Simulation summary

r2SCAN gives an O atom (bonded to 2 In, 1 Ga and 1 Zn; 2.99 Å from the defect) at an O vacancy holding one H (charge +1; as H on metal; the missing O was bonded to 1 In, 2 Ga and 1 Zn; nearest metals Ga at 1.8 Å, Zn at 2.0 Å, Ga at 2.3 Å, In at 2.6 Å and In at 3.3 Å) in amorphous In-Ga-Zn oxide (In:Ga:Zn = 2:1:3) (remark: such values missed their lab check; a learned potential made the glass) a nuclear quadrupole coupling constant C_Q of ¹⁷O of 2.50 MHz and an asymmetry ηQ of the quadrupole coupling tensor of 0.78.